DFT-HSE06 run on PuOCl (plutonium oxychloride) [P4/nmm] finished: maximum local spin moment = 4.346 μ_B
WC run on OsBa2HO6 [Cm] (remark: not the ground state) finished: maximum local spin moment = 0.558 μ_B
DFT-PBEsol run on tetragonal tungstic oxide [P4/ncc], tungsten-site scandium, 1 in 8 finished: maximum local spin moment = 0.748 μ_B
DFT-HSE06 run on A-site-ordered perovskite Cu3Fe4SrO12 (remark: doubtful) finished: maximum local spin moment = 3.689 μ_B